{"compound": "dissociation step *CCO → *CO + *C on the (110) facet of RuAl terminated by both Al and Ru", "method": "harmonic transition-state theory on rev-vdW-DF2", "remark": "this method missed its lab check on barriers", "log10 of the forward rate constant in s⁻¹ (200 °C)": 9.4, "log10 of the forward rate constant in s⁻¹ (300 °C)": 10.1, "log10 of the forward rate constant in s⁻¹ (400 °C)": 10.5, "log10 of the backward rate constant in s⁻¹ (300 °C, per site at unit coverages)": -0.6}
{"compound": "decomposition of surface-bound SiH2F2 to surface-bound SiH2F and F on Si-terminated ZrSi2(021) (c < a < b)", "method": "harmonic transition-state theory on rev-vdW-DF2", "remark": "this method missed its lab check on barriers; DFT didn't follow the whole path", "log10 of the forward rate constant in s⁻¹ (200 °C)": 8.4, "log10 of the forward rate constant in s⁻¹ (300 °C)": 9.0, "log10 of the forward rate constant in s⁻¹ (400 °C)": 9.4, "log10 of the backward rate constant in s⁻¹ (300 °C, per site at unit coverages)": 2.1, "log10 of the reaction probability per collision from the gas (300 °C)": -4.2}
{"compound": "ZrBr3–Br bond-breaking step ZrBr4* → ZrBr3* + Br* on Al-terminated D023-ZrAl3(110)", "method": "harmonic transition-state theory on rev-vdW-DF2", "remark": "this method missed its lab check on barriers", "log10 of the forward rate constant in s⁻¹ (200 °C)": 4.7, "log10 of the forward rate constant in s⁻¹ (300 °C)": 6.1, "log10 of the forward rate constant in s⁻¹ (400 °C)": 7.2, "log10 of the backward rate constant in s⁻¹ (300 °C, per site at unit coverages)": 8.3, "log10 of the reaction probability per collision from the gas (300 °C)": 0.0}
{"compound": "MoSi2(10-11) surface reaction CH2CHCHCH2* → CH2CHCHCH* + H* (hexagonal crystal structure, Si-terminated slab)", "method": "harmonic transition-state theory on optB88-vdW//rev-vdW-DF2", "remark": "the same calculation in rev-vdW-DF2 missed its lab check on barriers", "log10 of the forward rate constant in s⁻¹ (200 °C)": 5.1, "log10 of the forward rate constant in s⁻¹ (300 °C)": 6.4, "log10 of the forward rate constant in s⁻¹ (400 °C)": 7.2, "log10 of the backward rate constant in s⁻¹ (300 °C, per site at unit coverages)": 4.9, "log10 of the reaction probability per collision from the gas (300 °C)": 0.0}